Calculated properties

crystal & symmetry & system & functional & remark & result \\
\hline
MgCd$_{2}$Zn$_{2}$Te$_{5}$ & Imm2 & (001) biaxial strain, ε = +2% & DFT-PBEsol & - & electron effective mass m* 0.09 m_0 \\
B2 RuSi & - & (001) biaxial strain, ε = +1% & DFT-PBE & doubtful: the k-mesh, or the interpolation on it, may be too coarse & N(E) within ~0.2 eV of E$_{F}$ 0.142 states/eV per atom \\
Ag3Cu3Sn2 & Pmm2 & - & RPBE & - & N(E) within ~0.2 eV of E$_{F}$ 0.254 states/eV per atom \\
SnGe$_{4}$Si$_{7}$ & Cm & +2.25% axial strain along [010] at fixed cross-section & DFT-r2SCAN & - & hole effective mass (harmonic mean over directions) 0.160 m_0; strain energy per atom 5.643 meV/atom; axial stress under uniaxial loading (tensile positive) 3.565 GPa \\